Q: What does LAK on r2SCAN geometries give for an O atom (bonded to 2 In and 1 Ga at 1.83 to 2.12 Å) in amorphous InGaZnO4 (cooled at 270 K/ps) (defect-free, quenched sample 2) (remark: such values missed their lab check; a learned potential made the glass)?
A: The ¹⁷O C_Q is 4.25 MHz.